| Crystal | Space group | Case | Theory | Result |
|---|---|---|---|---|
| AgTe5 | Cmcm | - | DFT-PBEsol | resistivity of a square wire of width 8 nm at 300 K 34.7 μΩ·cm |
| Ca4Ta3NbN8 | P2/m | - | DFT-r2SCAN | atomic volume 12.1 Å^3/atom |
| NpWO6 | I4/m | - | derived from Berry phases for the Born charges (r2SCAN+U) | maximum principal-axis Born charge Z* for W 11.96 e |
| Ho7FeNi8Sb8 | F-43m | double counting: fixed, bands: r2scan, kelvin: 600 | r2SCAN+DMFT at 600 K with a fixed double counting | change in resistivity ρ on lowering the assumed scattering rate from Γ to Γ/10 5 %; DMFT power factor in the paramagnetic state at 600 K 2.2 μW/(cm K²); paramagnetic-state electron thermal conductivity at 600 K from dynamical mean-field theory 1.7 W m⁻¹ K⁻¹ |